Calculated properties

| Compound | Space group | Functional | Calculated band gap [eV] |
|---|---|---|---|
| ZrSe2S | P21/m | HSE06 hybrid DFT | 0.94 |